DFT results

crystal; case; functional; remark; result
H/Si(001)-(2×1); "band of the scissor of GeH2 bonded to two Si (one mode per cell) at the reacting site before the step H* + H* → H2(g) (with one atom from each of two neighbouring top atoms that aren't dimerised (SiH-H and GeH-H); each site atom also has an outer H), 2.4 nm² surface cell"; rev-vdW-DF2; not checked against measurements; infrared intensity (per cell, field normal to the surface) 6.8 km/mol
α-cristobalite SiO₂(101) surface with 4.9 single silanol groups per nm²; band of the rock of CH3 bonded to O (4 modes per cell) at the reacting site after the step O-H* + Si(nPr)(OMe)3 → O-Si(nPr)(OMe)2* + MeOH, 1.6 nm² surface cell; DFT (PBEsol); "not checked against measurements; the product may have lower forms; rough, from few k-points"; infrared intensity (per cell, summed over both in-plane directions) 110 km/mol